Computed values

InGaZnO4 in the amorphous state, O atom (bonded to 1 In, 1 Ga and 2 Zn; 3.94 Å from the defect) at an O vacancy holding one H (charge -1; as H on metal; the missing O was bonded to 1 In, 2 Ga and 1 Zn; nearest metals Ga at 2.0 Å, Zn at 2.0 Å, Ga at 2.2 Å, In at 2.4 Å and Zn at 3.3 Å); HSE06 on r²SCAN geometries (remark: such values missed their lab check; a learned potential made the glass; it may ionize in a larger cell; metals trap two of the electrons, and in HSE06 such forms are almost never as stable as charge +1); electric quadrupole coupling constant C_Q of the O-17 nucleus: -2.00 MHz